Computed values

W replacing Ga in AsGa (charge 0, spin 1/2, about D2d symmetry, nucleus: As with 4 Ga at 2.45 to 2.46 Å, 4.71 Å from the atom with the most spin, mean of 8 alike) was studied in r²SCAN on HSE06 geometries (remark: the ground state is unsure; the isotropic part lacks core polarization; in a test radical the isotropic part was over 25% off the all-electron value), where its isotropic part of the ⁷⁵As hyperfine interaction equals 1.07 MHz and its axial hyperfine interaction parameter b for ⁷⁵As (where A∥ = a + 2b) equals 1.14 MHz.